First-principles data

| crystal | symmetry | theory | modulus of elasticity in shear [GPa] | Young's modulus (Y) [GPa] |
|---|---|---|---|---|
| RbSc7Ta2B16O2 | R-3m | r2SCAN+rVV10 | 169 | 395 |